First-principles data

Crystal	Space group	Theory	Remark	Net magnetic moment [μB per atom]
NdEuNi3As4	P4mm, tetragonal	r²SCAN	4f moments left out	0.00